Calculated properties

- (101) surface of α-cristobalite SiO2 with a single-silanol density of 4.9 nm⁻², O atom (in Cl2HOV; bonded to H and V; accepting an H bond from O) of the adsorbed product of the step O-VCl3* + H2O + H2O → O-VCl2(OH)* + HCl + H2O (earlier: VCl4 binds at O-H and loses Cl as HCl), adsorbed at a surface density of 0.61 × 10¹⁴ per cm²: r2SCAN+rVV10 (remark: the product may have lower forms) d_O-H 0.97 Å, d_O-V 1.82 Å, r(H···A) as hydrogen-bond acceptor from O–H 1.84 Å, vertical distance above the highest heavy atom of the adsorbate-free surface 1.4 Å
- clean (001)-oriented monoclinic HfO2 surface, surface O atom (bonded to H and 2 Hf; 0.1 Å above the adsorbate-free surface's top heavy atom) beside reacted H2O2 (split into HO2 (on Hf) and H (on O)), adsorbed at a surface density of 0.95 × 10¹⁴ per cm²: r2SCAN+rVV10 (remark: the surface is metastable, as it has a lower form; other products may be lower) d_O-H 0.97 Å, shortest O–Hf bond length 2.09 Å, d_max(O–Hf) 2.15 Å
- hydroxylated monoclinic ZrO2(-111), with 4.5 bridging OH per nm², O atom (bonded to H and C; donating an H bond to O) of intact adsorbed EtCOOH, coverage 0.75 per nm²: r2SCAN+rVV10 (remark: at best metastable, as a reacted form is lower; a bond of the surface opens) d_O-H 1.11 Å, d_O-C 1.28 Å, d(H···O) of the donated H-bond 1.33 Å, vertical distance above the highest heavy atom of the adsorbate-free surface 1.8 Å
- hydroxylated anatase TiO2(001) surface (4.7 terminal OH/nm²), surface O atom (bonded to H and 2 Ti; 0.9 Å below the adsorbate-free surface's top heavy atom) beside reacted MeSO3H (split into CH3O3S (on Ti) and H (on O)), adsorbed at a surface density of 0.78 × 10¹⁴ per cm²: r2SCAN+rVV10 (remark: the real surface's full reconstruction is left out; other products may be lower) d_O-H 0.97 Å, shortest O–Ti bond length 1.95 Å, d_max(O–Ti) 2.49 Å
- fluorinated wurtzite-phase ZnO(10-10) carrying 11.9 F/nm², surface O atom (bonded to H and 2 Zn; 1.8 Å below the adsorbate-free surface's top heavy atom) beside reacted HCl (split into Cl (on Zn) and H (on O)), adsorbed at a surface density of 0.75 × 10¹⁴ per cm²: r2SCAN+rVV10 (remark: the surface is metastable, as it has a lower form; other products may be lower) d_O-H 0.97 Å, shortest O–Zn bond length 1.90 Å, d_max(O–Zn) 1.97 Å
- hydroxylated α-Al2O3(0001) surface with 15.3 bridging OH groups per nm², surface O atom (bonded to H and 2 Al, and to Al of the adsorbate; 0.1 Å above the adsorbate-free surface's top heavy atom) beside the adsorbed product of the step O-AlMe(OiPr)* + H2O → O-Al(OH)(OiPr)* + CH4 (earlier: AlMe2(OiPr) monomer binds at O-H and loses Me as CH4), adsorbed at a surface density of 0.73 × 10¹⁴ per cm²: r2SCAN+rVV10 (remark: the product may have lower forms) d_O-H 0.97 Å, shortest O–Al bond length 1.87 Å, d_max(O–Al) 2.17 Å, interatomic distance of the O-Al bond (substrate to adsorbate) 1.91 Å